DFT results

Q: What does PET-MAD (a learned potential) give for a 4-fold supercell of the Σ11(113) grain boundary in copper with the atom at the most spacious site replaced by sulfur and the atom at the most crowded site removed?
A: The average segregation energy per defect is -0.363 eV, the interfacial energy of the grain boundary is 0.518 J m⁻² and the grain boundary excess volume is 0.626 Å.

Q: What does PET-MAD (a learned potential) give for a Σ5(310) grain boundary in copper with carbon replacing the host atom at the small-volume site?
A: The average segregation energy per defect is 0.0091 eV, the interfacial energy of the grain boundary is 0.953 J m⁻² and the grain boundary excess volume is 0.463 Å.